Calculated properties

## amorphous mixed oxide of indium, gallium and zinc in the atomic proportions 1:4:1, Ga atom (bonded to 5 O at 1.86 to 2.02 Å), quenched, defect-free, sample ID 7
LAK on r²SCAN geometries results
remark: such values missed their lab check; a learned potential made the glass
quadrupole coupling C_Q of ⁷¹Ga: 11.2 MHz

## AlN:B,Lu (4.17 and 4.17 cat%, respectively), layered hexagonal structure with the layers fixed flat, 0 GPa, Al44B2Lu2N48 quasirandom supercell, single configuration
r²SCAN results
remark: not checked against measurements
energy relative to the wurtzite phase: 261.4 meV per formula unit

## gas-phase protolysis Nb(N(CH3)2)5 + CH3OH → Nb(N(CH3)2)4(CH3O) + HN(CH3)2
transition-state theory with Eckart tunneling on PW6B95-D3(BJ)//ωB97X-D3(BJ) results
remark: the same calculation in ωB97M-V missed its lab check on rates; overstated, as the saddle lies below the reactants
log10 of the rate constant in cm³ molecule⁻¹ s⁻¹ (100 °C, high-pressure limit): -15.0
log10 of the rate constant in cm³ molecule⁻¹ s⁻¹ (200 °C, high-pressure limit): -15.1
log10 of the rate constant in cm³ molecule⁻¹ s⁻¹ (300 °C, high-pressure limit): -15.1
log10 of the rate constant in cm³ molecule⁻¹ s⁻¹ (400 °C, high-pressure limit): -15.1

## reaction SiH2Cl2* → SiH2Cl* + Cl* on Si-terminated IrSi(011) (axes b < a < c) precovered with 4.4 PF3 per nm², lateral cell area: 1.57 nm²
optB88-vdW//rev-vdW-DF2 results
remark: the same calculation in rev-vdW-DF2 missed its lab check on clean surfaces' barriers; the clean surface's value is doubtful; it binds differently on the clean surface
energy of the transition state less that on the clean surface, both relative to the gas: 1.11 eV